Computed values

rev-vdW-DF2 gives solid C8H18Br4Si2 (SMILES CC(C)(C)[Si](Br)(Br)[Si](Br)(Br)C(C)(C)C) (P-1 molecular crystal with 1 formula unit in the primitive unit cell) (remark: this method missed its lab check on differences between like compounds; melting and decomposition are ignored; a very soft mode may overstate the entropy and pressure; this functional's sublimation energies depend on the pseudopotentials) a log10 VP (Pa, 25 °C) of -2.5, a log10 VP (Pa, 75 °C) of 0.1, a log10 VP (Pa, 125 °C) of 2.1, a log10 VP (Pa, 175 °C) of 3.6 and a T_sub at a vapor pressure of 1 Torr of 399 K. transition-state theory on ωB97M-V//r2SCAN+rVV10 with a CCSD(T) cluster correction predicts that the reaction O-SiMe(OMe)2* + H2O → O-SiMe(OH)(OMe)* + MeOH (co-reactant's ligand exchange; following O-H* + SiMe(OMe)3 → O-SiMe(OMe)2* + MeOH; the grafted Si is bonded to one O of the surface) on amorphous SiO2 with 4.1 OH/nm² (cell cross-section 1.45 nm² parallel to the surface) (remark: r2SCAN+rVV10 missed its lab check on barriers; one patch of a glass that a learned potential made) has a log10 of the gas-surface reaction rate in s⁻¹ per free site at a reactant gas pressure of 1 Torr and 100 °C of -9.1, a log10 of the gas-surface reaction rate in s⁻¹ per free site at a reactant gas pressure of 1 Torr and 200 °C of -7.0, a log10 of the gas-surface reaction rate in s⁻¹ per free site at a reactant gas pressure of 1 Torr and 300 °C of -5.6, a log10 of the gas-surface reaction rate in s⁻¹ per free site at a reactant gas pressure of 1 Torr and 400 °C of -4.7, a log k (base 10, s⁻¹) referenced to the adsorbed state, T = 100 °C of -4.0 and a log k (base 10, s⁻¹) referenced to the adsorbed state, T = 200 °C of -0.8. r2SCAN predicts that a free-standing 0.65 nm thick (110) film of ZrN (space group Fm-3m) (4 atomic layers) (remark: this method missed its lab check on elements' work functions; magnetic here, unlike the bulk, perhaps spuriously) has a work function of 3.36 eV. transition-state theory on HSE06-D3(BJ)//r2SCAN+rVV10 predicts that the reaction Hf(NMe2)4 → HfC8H24N4(H)* (in which the surface's O-H bond parts, with what it took from the surface in brackets; Hf(NMe2)4 = tetrakis(dimethylamido)hafnium) at a full inhibitor layer of acetylacetone (enol) (bound by Hacac + OH* → C5H7O2* + H2O; 3.3 per nm²) on amorphous HfO2 with 6.7 OH/nm² (at a gas pressure of 10 Pa, in a 1.19 nm² simulation cell) (remark: not checked against measurements; one patch of a glass that a learned potential made; the product can fall back, so it assumes a further step that takes 1 s; with estimated vibrations) has a log10(r_net / s⁻¹) per site at 150 °C, competing reactions neglected of -17.7, a log10(r_net / s⁻¹) per site at 250 °C, competing reactions neglected of -18.3 and a log10(r_net / s⁻¹) per site at 350 °C, competing reactions neglected of -18.7. PBEsol on rescaled r2SCAN geometries predicts that the In-Rh pair (In on Cu's site and Rh on Cu's site) in Cu (space group Fm-3m) (108-site supercell, 3.55 Å apart, on lattice sites 3.57 Å apart, sharing 4 host neighbours) (remark: the same calculation in r2SCAN missed its lab check on indium's pairs in Cu and Ag) has a binding energy of the complex (positive if association is favoured) of 0.043 eV. TASK predicts that a Si vacancy near the interface of pseudomorphic Si0.75Ge0.25 on Si(001) (4.8 Å into the Si0.75Ge0.25 from interface 1, at a site bonded to 4 Si) (remark: one site in one model; shallow levels aren't counted; a nearby site is lower; a lower state of another sort isn't counted; includes a wider rearrangement of the stack) has a stable charge state q at EF = EV (Si0.75Ge0.25) of 0.00 e and a lowest-energy charge state with the Fermi level at the Si0.75Ge0.25 CBM of -2 e. r2SCAN predicts that an In atom (bonded to 6 O; 3.88 Å from the defect) at interstitial H (charge +1; as a hydroxyl; nearest metals Zn at 2.3 Å, In at 2.5 Å, Zn at 2.6 Å, Ga at 2.6 Å and Zn at 2.8 Å) in InGaZnO4 with an amorphous structure (remark: not checked against measurements; a learned potential made the glass; without the cell's charged background, about 0.2 eV higher per unit of positive charge; with the core hole its sign may differ) has an In 1s XPS binding energy shift (initial-state approximation) referenced to the mean of all In sites in the defect-free film of 0.35 eV and an In 1s binding energy shift in the initial-state approximation, relative to the same atom without the defect of -0.01 eV. r2SCAN gives an extra Co atom in amorphous CaMgSi2O6 (charge +2, mean over cells) (remark: a learned potential made the glass) a Bader net charge qB of Co at the initial site of the migration path of 1.34 e, a total magnetization at the starting point of the migration path of 3 Bohr magnetons, a closest-atom distance from Co at the starting site for migration of 1.91 angstrom and a lattice strain energy of the amorphous network before the migration jump of 3.40 eV. HSE06 on r2SCAN geometries gives an In atom (bonded to 6 O at 2.05 to 2.36 Å) in amorphous In-Ga oxide (In:Ga = 1:5) (defect-free, quenched sample 1) (remark: such values missed their lab check, which had only other elements; a learned potential made the glass) a ¹¹⁵In quadrupolar coupling constant C_Q of 300 MHz. r2SCAN+rVV10 predicts that a free-standing (110) film of 7 cation layers cut from monoclinic (P21/c) Hf0.5Zr0.5O2 (Hf and Zr in alternate planes, bare) (remark: not checked against measurements) has an ECoN in cation layer 1 (numbered from the side with the higher vacuum level) of 4.4, an ECoN in cation layer 2 (numbered from the side with the higher vacuum level) of 6.6, an ECoN in cation layer 3 (numbered from the side with the higher vacuum level) of 6.7, an ECoN in cation layer 4 (numbered from the side with the higher vacuum level) of 6.7, an ECoN in cation layer 5 (numbered from the side with the higher vacuum level) of 6.7 and an ECoN in cation layer 6 (numbered from the side with the higher vacuum level) of 6.5. LAK on r2SCAN geometries gives an H atom (neighbours Zn at 1.67 Å (which has 3 O), In at 1.88 Å (5 O); nearest O at 2.73 and 2.83 Å) at an O vacancy holding one H (charge -1; as H on metal; the missing O was bonded to 3 In and 1 Zn; nearest metals Zn at 1.9 Å, In at 2.2 Å, In at 2.6 Å, In at 3.1 Å and Zn at 3.7 Å) in amorphous indium gallium zinc oxide with an atomic ratio of In:Ga:Zn = 1:1:2 (remark: such values missed their lab check, which had only other elements; a learned potential made the glass; metals trap two of the electrons, and in HSE06 such forms are almost never as stable as charge +1; includes a lasting rearrangement of the glass) a nuclear quadrupole coupling constant C_Q of ²H of 0.073 MHz and an electric field gradient asymmetry parameter of 0.23. PBEsol on HSE06 geometries gives interstitial H in wurtzite AlN (space group P63mc) (charge 0, spin 1/2, about C3v symmetry, nucleus: Al with 4 N at 1.89 to 1.90 Å, 2.45 Å from the atom with the most spin, mean of 3 alike) (remark: this charge is never the stable one; the isotropic part lacks core polarization) an isotropic ²⁷Al HFCC of 5.63 MHz and a ²⁷Al dipolar hyperfine coupling b (A∥ = a_iso + 2b) of 1.09 MHz. PBEsol on r2SCAN geometries gives Ru migration by the vacancy mechanism in Rh (space group Fm-3m) (on Rh's site, paired with a vacancy of Rh) (remark: not checked against measurements) a 3D migration barrier of 2.38 eV, a highest saddle-point energy for solute jumps, relative to the most stable solute–vacancy pair of 2.38 eV and an Eb(solute–vacancy), with Eb > 0 for attraction of 0.00 eV. rev-vdW-DF2 predicts that SiOCH(CH2N(CH3)2)(CH3) adsorbed on Ni/Si-terminated NiSi(010) (axes b < a < c) has a r(O–Si) within the adsorbate of 1.66 angstrom. B3LYP-D4/C-PCM gives the fourth transition state in the aqueous cleavage of the Al-O bond of Al(OH)2(H2O)-OSi(OH)3 (a cluster model of a silicate of Al) by oxalic acid (3 further explicit waters, etchant at 1 mol/L, a path on which the metal first binds the new group; at this point: Al-O breaks) an Al–O distance to the leaving group of 3.043 angstrom and a magnitude of the imaginary frequency ν‡ of 38 cm⁻¹. transition-state theory on rev-vdW-DF2//r2SCAN+rVV10 predicts that tetrakis(dimethylamido)hafnium adsorbed on a full inhibitor layer of diethyl sulfide (bound by Et2S → C2H5S* + C2H5*; 2.5 per nm²), less one molecule per cell, on bare Ru(0001) (1.57 nm² cell) (remark: not checked against measurements; with estimated vibrations) has an Arrhenius parameter Ea of molecular desorption at 250 °C of 0.91 eV, a base-10 logarithm of the rate constant for desorption of the intact molecule in s⁻¹ at 150 °C of 8.2, a base-10 logarithm of the rate constant for desorption of the intact molecule in s⁻¹ at 250 °C of 10.3 and a base-10 logarithm of the rate constant for desorption of the intact molecule in s⁻¹ at 350 °C of 11.7.